r2SCAN+rVV10 predicts that amorphous Si28Ga10Se62 (remark: a learned potential made the glass) has an electronic dielectric constant ε$_{el}$ of 5.46 and an ε$_{s}$ of 7.62.
r2SCAN+rVV10 predicts that amorphous Sn65Zn25Ga10 oxide (remark: a learned potential made the glass) has an electronic dielectric constant ε$_{el}$ of 4.26 and an ε$_{s}$ of 15.2.
r2SCAN+rVV10 gives amorphous Sn47Zn39In8Ge6 oxide (remark: a learned potential made the glass) an electronic dielectric constant ε$_{el}$ of 4.20 and an ε$_{s}$ of 14.4.
r2SCAN+rVV10 gives amorphous ZrHfAlO$_{x}$ (Zr:Hf:Al = 60:25:15) (remark: a learned potential made the glass) an electronic dielectric constant ε$_{el}$ of 4.37 and an ε$_{s}$ of 20.1.
r2SCAN+rVV10 gives amorphous Ge47Se31Te22 (remark: a learned potential made the glass) an electronic dielectric constant ε$_{el}$ of 14.4 and an ε$_{s}$ of 26.4.
r2SCAN+rVV10 gives amorphous As32Se39Te29 (remark: a learned potential made the glass) an electronic dielectric constant ε$_{el}$ of 11.4 and an ε$_{s}$ of 18.6.
r2SCAN+rVV10 predicts that amorphous Al-B-O-N (cation ratio Al:B = 52:48, N/(N+O) = 0.24) (remark: a learned potential made the glass) has an electronic dielectric constant ε$_{el}$ of 2.89 and an ε$_{s}$ of 6.80.
r2SCAN+rVV10 predicts that amorphous AlBaO$_{x}$ (Al:Ba = 68:32) (remark: a learned potential made the glass) has an electronic dielectric constant ε$_{el}$ of 2.88 and an ε$_{s}$ of 11.7.